First-principles data

When Heusler Co2MnSi (No. 225) is calculated with r²SCAN, quasi-harmonic to first order, the r2SCAN-calculated average linear thermal expansivity at T = 300 K is 8.2 ppm/°C, the average linear thermal expansion coefficient from 300 to 1000 K calculated with r2SCAN is 9.2 ppm/°C, the r2SCAN-calculated mean Grüneisen constant at 300 K is 1.71 and the r2SCAN thermal pressure coefficient at 300 K is 5.70 MPa/K.
We ran HSE06 on NaSnIBr2 (No. 9) and found that its calculated VBM–CBM gap is 2.6 eV.
When ScAlB4 (P6/mmm) is calculated with r²SCAN, the middle principal plasma frequency normalised by the highest is 0.72.
When AcBiSb2O8 (C2) is calculated with r²SCAN, the hydrostatic charge constant (dh) is 6.0 pC/N, the minimum principal converse piezoelectric coefficient d with the field along the polar axis is -1.8 pC/N, the largest shear piezoelectric strain constant is 48.9 pC/N and the largest squared coupling factor of the thickness-shear mode is 26.9 %.
We ran r²SCAN+rVV10 on CsK2BP2 (No. 139) and found that its E_f is -0.5 eV/atom.
In the lab, InSeBr (CdCl2 type, R-3m) shows a density of 5.11 g/cm³ (experimental density, not X-ray). When InSeBr (No. 31) is calculated with r²SCAN+rVV10, the D_calc is 4.84 g/cm^3, the signed distance to the hull of all other phases (positive above) is 56 meV/atom and the cohesive energy is 3.07 eV/atom.
When ZrSeS (No. 156) is calculated with r²SCAN+D4, the D_calc is 4.55 g/cm^3 and the signed distance to the hull of all other phases (positive above) is 0 meV/atom.
Measurements on BP (F-43m) find an electronic permittivity of 7.8 (300 K). When wurtzite BP (No. 186) is calculated with HSE06, the electronic part of the relative permittivity (εel) is 8.29, the min. optical phonon freq. (Γ point) is 223 cm-1 and the maximum zone-center phonon frequency with LO-TO splitting is 844 cm-1.